Simulation summary

- tetragonal lithium metaborate, element: Li: r²SCAN volume occupied by the most loosely bound lithium atom -0.1 Å^3, ΔM_tot of the cell on removal of one Li atom 1 μB